Task: estimate the SevenNet-l3i5 (machine-learned potential) result for SnSi$_2$CGe$_2$ [P3m1, no. 156] (at 5 GPa) (remark: doubtful: it relaxed to a cell whose proportions differ from the given one's by over 8%).
Answer: average volume per atom 18.4 Å3/atom

Task: estimate the PBE result for ordered W$_{0.5}$Mo$_{0.5}$N [P3m1, no. 156] (+1% uniaxial strain along [11-20]).
Answer: average volume per atom 11.9 Å3/atom

Q: What does GFN1-xTB (tight binding) give for ordered In$_{0.5}$Ga$_{0.25}$Al$_{0.25}$N [Cm, no. 8] (+1% biaxial strain in the (001) plane)?
A: The average volume per atom is 14.9 Å3/atom.

Q: What does PET-OMAD-S+D3(BJ) (machine-learned potential) give for GaAlNP [P3m1] (+2% biaxial strain in the (0001) plane)?
A: The average volume per atom is 15.1 Å3/atom.